Simulation summary

r²SCAN gives potassium orthovanadate (K3VO4) (space group I-42m, No. 121) a modulus of rigidity (G) of 9 GPa and an elastic modulus of 26 GPa.

r2SCAN+rVV10 gives Fe5B6 (space group Cmmm, No. 65) a modulus of rigidity (G) of 168 GPa and an elastic modulus of 412 GPa.

r²SCAN predicts that MnZr15O32 (space group P1, No. 1) has a modulus of rigidity (G) of 103 GPa and an elastic modulus of 268 GPa.

r²SCAN gives Sc3InO6 (space group R3, No. 146) a modulus of rigidity (G) of 82 GPa and an elastic modulus of 214 GPa.